First-principles data

Ag2TeO3 (space group P21/c) | an optimally tuned hybrid (PBE-based) | tuned short-range exact-exchange admixture: 41.3 % | second central moment of the Wannier function used in the tuning procedure: 0.77 Å²
Hg₂SnSiP₄ (space group I4̄, no. 82) | an optimally tuned hybrid (PBE-based) | tuned short-range exact-exchange admixture: 19.3 % | second central moment of the Wannier function used in the tuning procedure: 3.67 Å²
chalcopyrite CdSiAs₂ | an optimally tuned hybrid (PBE-based) | tuned short-range exact-exchange admixture: 25.2 % | second central moment of the Wannier function used in the tuning procedure: 3.62 Å²
RbLa₂CuS₄ (space group Cmcm, no. 63) | an optimally tuned hybrid (PBE-based) | tuned short-range exact-exchange admixture: 33.9 % | second central moment of the Wannier function used in the tuning procedure: 2.36 Å²
AgHg₂BS₄ (space group I4̄, no. 82) | an optimally tuned hybrid (PBE-based) | tuned short-range exact-exchange admixture: 23.9 % | second central moment of the Wannier function used in the tuning procedure: 2.24 Å²
Cd2Sn2AsP3 (space group C2) | an optimally tuned hybrid (PBE-based) | tuned short-range exact-exchange admixture: 20.0 % | second central moment of the Wannier function used in the tuning procedure: 3.77 Å²
MgSc₂Te₄ (space group Fd3̄m, no. 227) | an optimally tuned hybrid (PBE-based) | tuned short-range exact-exchange admixture: 36.6 % | second central moment of the Wannier function used in the tuning procedure: 3.17 Å²
Ra₃Y₄O₉ (space group R32, no. 155) | an optimally tuned hybrid (PBE-based) | tuned short-range exact-exchange admixture: 25.5 % | second central moment of the Wannier function used in the tuning procedure: 1.71 Å²
RbMgSbO4·6H2O (space group Pmn21) | an optimally tuned hybrid (PBE-based) | tuned short-range exact-exchange admixture: 28.4 % | second central moment of the Wannier function used in the tuning procedure: 2.56 Å²
InSiTe₃ (space group P3̄1m, no. 162) | an optimally tuned hybrid (PBE-based) | tuned short-range exact-exchange admixture: 23.3 % | second central moment of the Wannier function used in the tuning procedure: 6.82 Å²
CsLa₂Ti₂NbO₁₀ (space group P4mm, no. 99) | an optimally tuned hybrid (PBE-based) | tuned short-range exact-exchange admixture: 25.3 % | second central moment of the Wannier function used in the tuning procedure: 1.07 Å²
sulvanite-type Cu3VTe4 (space group P-43m) | an optimally tuned hybrid (PBE-based) | tuned short-range exact-exchange admixture: 13.5 % | second central moment of the Wannier function used in the tuning procedure: 3.27 Å²
BiTeO₄ (space group Cc, no. 9) | an optimally tuned hybrid (PBE-based) | tuned short-range exact-exchange admixture: 22.2 % | second central moment of the Wannier function used in the tuning procedure: 1.00 Å²
HgBeSe₂ (space group I4̄2d, no. 122) | an optimally tuned hybrid (PBE-based) | tuned short-range exact-exchange admixture: 30.0 % | second central moment of the Wannier function used in the tuning procedure: 3.62 Å²
wurtzite-stannite Cu₂MgSiSe₄ | an optimally tuned hybrid (PBE-based) | tuned short-range exact-exchange admixture: 26.8 % | second central moment of the Wannier function used in the tuning procedure: 3.78 Å²
In3O3(BO3) (space group Cm) | an optimally tuned hybrid (PBE-based) | tuned short-range exact-exchange admixture: 23.9 % | second central moment of the Wannier function used in the tuning procedure: 1.41 Å²
Zn₂(BO₃)(OH) (space group P2₁, no. 4) | an optimally tuned hybrid (PBE-based) | tuned short-range exact-exchange admixture: 34.2 % | second central moment of the Wannier function used in the tuning procedure: 0.85 Å²
CuHg₂BS₄ (space group I4̄, no. 82) | an optimally tuned hybrid (PBE-based) | tuned short-range exact-exchange admixture: 23.2 % | second central moment of the Wannier function used in the tuning procedure: 2.39 Å²
Mg2GeSiN4 (space group Pmn21) | an optimally tuned hybrid (PBE-based) | tuned short-range exact-exchange admixture: 27.1 % | second central moment of the Wannier function used in the tuning procedure: 1.54 Å²
sulvanite-type Cu₃VSe₄ | an optimally tuned hybrid (PBE-based) | tuned short-range exact-exchange admixture: 21.1 % | second central moment of the Wannier function used in the tuning procedure: 2.48 Å²
Rb₂Zn₃O₄ (space group C2/c, no. 15) | an optimally tuned hybrid (PBE-based) | tuned short-range exact-exchange admixture: 25.5 % | second central moment of the Wannier function used in the tuning procedure: 1.55 Å²
AlSe (space group R3m, no. 160) | an optimally tuned hybrid (PBE-based) | tuned short-range exact-exchange admixture: 26.4 % | second central moment of the Wannier function used in the tuning procedure: 2.43 Å²
chalcopyrite CuGaTe₂ | an optimally tuned hybrid (PBE-based) | tuned short-range exact-exchange admixture: 27.7 % | second central moment of the Wannier function used in the tuning procedure: 7.45 Å²
delafossite AgAlO₂ (space group R3̄m, no. 166) | an optimally tuned hybrid (PBE-based) | tuned short-range exact-exchange admixture: 31.4 % | second central moment of the Wannier function used in the tuning procedure: 1.01 Å²